Calculated properties

At the optB88-vdW level, a neutral As vacancy (site 4 of 4) in Al2PAs in R3m (48-atom cell, from the pure elements) (remark: doubtful: it includes the strain energy of another functional's geometry) shows a formation energy of 3.64 eV.

At the PBEsol+D3 level, the neutral Sr vacancy (V<sub>Sr</sub>) in SrAg<sub>2</sub>S<sub>2</sub> in #141 (supercell size: 30 atoms, reference: pure elements) (remark: doubtful: it includes the strain energy of another functional's geometry) shows a formation energy of 7.68 eV.